Calculated properties

TaTi3V6W2 in R-3m, no. 166, R-3m ordered phase, 38% dissimilar pairs
functional: SevenNet-l3i5 (machine-learned potential)
volume: 16 Å³ per atom

Hf4Fe4Cu2Rh2AlIn3 in Fmm2
functional: PBEsol
remark: not the ground state
volume: 15 Å³ per atom

SrLiP in P63/mmc, no. 194, in the unit cell of SrLiAs
functional: WC
shear modulus (Hill average): 33.30 GPa
Young's modulus (Hill average): 76.31 GPa
elastic constant C11: 86.35 GPa
elastic constant C12: 15.02 GPa
elastic constant C13: 15.60 GPa

Mg2PbZnTe4 in Pm
functional: PBEsol
onset of strong absorption (10 per μm): 1.853 eV
reflectance at 589 nm: 38.42 %
refractive index at 589 nm: 4.028
extinction coefficient at 589 nm: 0.941
refractive index at 193 nm: 1.138
extinction coefficient at 193 nm: 2.166